First-principles data

v2-sregTM predicts that Fe₂Sr₂OS₂Cl₂ (I4/mmm) has a density of states N(E) averaged over approximately EF ± 0.2 eV of 0.498 states/eV per atom, a spin polarization near the Fermi level of -36.76 % and a largest single-site spin moment (m_max) of 3.498 Bohr magnetons.
HSE06 gives the Pt-Cd-Cu compound Pt₃Cd₂Cu (P3̄m1) (fixed Pt₃Ag₂Cu cell) a density of states N(E) averaged over approximately EF ± 0.2 eV of 0.407 states/eV per atom.
optB86b-vdW predicts that the Hf-Cu-Ni-Al compound Hf₂CuNi₃Al₂ (P4̄m2) has a density of states N(E) averaged over approximately EF ± 0.2 eV of 0.619 states/eV per atom.
PBEsol predicts that Ru₂LaGeP (I4mm) (fixed SrRu₂GeP cell) has a density of states N(E) averaged over approximately EF ± 0.2 eV of 0.470 states/eV per atom, a polarization-averaged intraband plasma energy of 3.888 eV, an unscreened plasma energy in the basal plane of 3.059 eV, a free-carrier plasma energy in the c direction of 5.160 eV, a direction-averaged ρλ of 15.87 10⁻¹⁶ Ω m² and an in-plane ρλ product of 22.73 10⁻¹⁶ Ω m².
TPSS predicts that the Ta-W-Ru compound Ta₄WRu (P4/mmm) has a density of states N(E) averaged over approximately EF ± 0.2 eV of 0.506 states/eV per atom.
r2SCAN predicts that Sn₃ZnSe₄ (tin zinc selenide) (Amm2) (fixed Cd₃ZnSe₄ cell) has a density of states N(E) averaged over approximately EF ± 0.2 eV of 0.195 states/eV per atom.
r2SCAN gives NbIr3 (Pm-3m) (+0.75% biaxial strain in the (001) plane) a density of states N(E) averaged over approximately EF ± 0.2 eV of 0.352 states/eV per atom, an average band velocity magnitude at EF of 6.489 10⁵ m/s, a strain energy per atom of 3.137 meV atom⁻¹ and a mean biaxial stress (tension positive) of 4.428 GPa.
TM predicts that Ta₂NbSb (tantalum niobium antimonide) (Ama2) has a density of states N(E) averaged over approximately EF ± 0.2 eV of 0.458 states/eV per atom.
r2SCAN+SOC gives Ti2NP (R3m) a density of states N(E) averaged over approximately EF ± 0.2 eV of 0.134 states/eV per atom.
r2SCAN gives the V-Mo compound V₃Mo₅ (P4/mmm) a density of states N(E) averaged over approximately EF ± 0.2 eV of 0.549 states/eV per atom.
r2SCAN predicts that the Nb-Ir-Ni compound Nb₆IrNi (Pm3̄) has a density of states N(E) averaged over approximately EF ± 0.2 eV of 0.757 states/eV per atom.
HSE06 gives MoTi₃CN (Imm2) a density of states N(E) averaged over approximately EF ± 0.2 eV of 0.317 states/eV per atom.
HSE06 gives Sr₂IrO₃ (strontium iridium oxide) (Immm) a density of states N(E) averaged over approximately EF ± 0.2 eV of 0.215 states/eV per atom.
r2SCAN gives Nb₄B₂SnSb (P6̄m2) a density of states N(E) averaged over approximately EF ± 0.2 eV of 0.312 states/eV per atom.
LDA predicts that the Hf-Cu-Sn compound HfCuSn (F4̄3m) has a density of states N(E) averaged over approximately EF ± 0.2 eV of 0.515 states/eV per atom, an average band velocity magnitude at EF of 5.504 10⁵ m/s, a VRH shear modulus G of 64.59 GPa, an isotropic Young's modulus in the Voigt–Reuss–Hill (VRH) scheme of 167.7 GPa, a stiffness matrix element C11 of 235.6 GPa and a stiffness matrix element C12 of 89.86 GPa.
r2SCAN predicts that YZrB₄ (yttrium zirconium boride) (P6/mmm) has a density of states N(E) averaged over approximately EF ± 0.2 eV of 0.223 states/eV per atom, a VRH shear modulus G of 199.6 GPa, an isotropic Young's modulus in the Voigt–Reuss–Hill (VRH) scheme of 450.3 GPa, a stiffness matrix element C11 of 480.8 GPa, a stiffness matrix element C12 of 43.15 GPa and a stiffness matrix element C13 of 94.45 GPa.
PBEsol gives PrCrO₃ (praseodymium chromite) (R3̄c) a density of states N(E) averaged over approximately EF ± 0.2 eV of 1.574 states/eV per atom, a spin polarization near the Fermi level of 99.28 % and a largest single-site spin moment (m_max) of 2.245 Bohr magnetons. As measured, PrCrO3 (Pnma) has an ordered moment of 2.46 μB (for Cr, 4.2 K).
WC gives the Ca-Pd-Zn compound Ca₂Pd₃Zn (R3̄m) a density of states N(E) averaged over approximately EF ± 0.2 eV of 0.309 states/eV per atom.
HSE06 predicts that the Mg-Zn-In compound MgZnIn (F4̄3m) has a density of states N(E) averaged over approximately EF ± 0.2 eV of 0.293 states/eV per atom, an average band velocity magnitude at EF of 12.48 10⁵ m/s, a VRH shear modulus G of 26.42 GPa, an isotropic Young's modulus in the Voigt–Reuss–Hill (VRH) scheme of 66.83 GPa, a stiffness matrix element C11 of 76.53 GPa and a stiffness matrix element C12 of 32.86 GPa.
TM gives GdIr3Pt2 (P6/mmm) a density of states N(E) averaged over approximately EF ± 0.2 eV of 0.795 states/eV per atom, a spin polarization near the Fermi level of 1.10 % and a largest single-site spin moment (m_max) of 6.766 Bohr magnetons.
PBEsol gives the Ba-Cd-Pt-In compound BaCdPt₂In (F222) (remark: doubtful: it relaxed to a cell whose proportions differ from the given one's by over 8%) a density of states N(E) averaged over approximately EF ± 0.2 eV of 0.464 states/eV per atom, a VRH shear modulus G of 22.86 GPa, an isotropic Young's modulus in the Voigt–Reuss–Hill (VRH) scheme of 62.98 GPa, a stiffness matrix element C11 of 108.0 GPa, a stiffness matrix element C12 of 58.64 GPa and a stiffness matrix element C13 of 80.25 GPa.
MS-B86bl predicts that RuCuZn (P4/nmm) has a density of states N(E) averaged over approximately EF ± 0.2 eV of 0.457 states/eV per atom.
r2SCAN+SOC gives Mg₂Ru₂P (magnesium ruthenium phosphide) (P4/mbm) a density of states N(E) averaged over approximately EF ± 0.2 eV of 0.300 states/eV per atom.
r2SCAN+SOC gives the Sc-Rh-Pt-Pd compound ScRhPtPd (Pmmm) a density of states N(E) averaged over approximately EF ± 0.2 eV of 0.969 states/eV per atom and an average band velocity magnitude at EF of 3.610 10⁵ m/s.
LDA gives Zr₂As₂O (C2/m) a density of states N(E) averaged over approximately EF ± 0.2 eV of 0.193 states/eV per atom.
LDA (VWN) predicts that NbHf₂CN₂ (I4mm) has a density of states N(E) averaged over approximately EF ± 0.2 eV of 0.299 states/eV per atom.
PBEsol gives orthorhombic OsB2 (Pmmn) (+1% biaxial strain in the (001) plane) a density of states N(E) averaged over approximately EF ± 0.2 eV of 0.210 states/eV per atom, a polarization-averaged intraband plasma energy of 4.477 eV, a direction-averaged ρλ of 15.64 10⁻¹⁶ Ω m², a strain energy per atom of 3.850 meV atom⁻¹ and a mean biaxial stress (tension positive) of 6.611 GPa.
r2SCAN-L gives SrBa₃N₄I₂ (P1) a density of states N(E) averaged over approximately EF ± 0.2 eV of 0.483 states/eV per atom.
BEEF-vdW gives Co4Si (I4/m) (-1.5% uniaxial strain along [001]) a density of states N(E) averaged over approximately EF ± 0.2 eV of 1.305 states/eV per atom, a spin polarization near the Fermi level of -61.35 % and a largest single-site spin moment (m_max) of 1.239 Bohr magnetons.
MS1 gives the Zr-Au-Pd-Al compound ZrAuPdAl (F4̄3m) a density of states N(E) averaged over approximately EF ± 0.2 eV of 0.438 states/eV per atom and an average band velocity magnitude at EF of 6.044 10⁵ m/s.
r2SCAN-L predicts that Nb₄C₃ (niobium carbide) (C2/m) has a density of states N(E) averaged over approximately EF ± 0.2 eV of 0.413 states/eV per atom.
LDA gives C54-titanium disilicide a density of states N(E) averaged over approximately EF ± 0.2 eV of 0.364 states/eV per atom.